Simulation summary

r2SCAN+rVV10 predicts that the band of the Si-H stretch of SiH bonded to three Si (2 modes per cell) at the reacting site after the step Si-H* + RuCp2 → Si-Ru(C5H5)* + CpH on Si(100)-(2×1):H with one H bonded to each Si of every dimer (1.2 nm² cell) (remark: the product may have lower forms) has a harmonic band position averaged over modes with intensities as weights of 2137 cm⁻¹, an anharmonic frequency (Morse estimate) of 2057 cm⁻¹ and a harmonic wavenumber with deuterium substituted for hydrogen of 1537 cm⁻¹. GGA-PBEsol predicts that the band of the bend of OH bonded to Si (mixed with the Si-O stretch of OH bonded to Si; motion of the slab's own bonds; the 3rd highest in wavenumber of 3 such; one mode per cell) at the reacting site before the step O-H* + Si(nPr)(OMe)3 → O-Si(nPr)(OMe)2* + MeOH on a-SiO2 with 4.1 surface OH sites per nm² (1.5 nm² cell) (remark: such values missed their lab check in r2SCAN+rVV10; one small patch, and a learned potential made the glass; less sure, as it couples to atoms that were held) has a harmonic frequency ω of 812 cm⁻¹.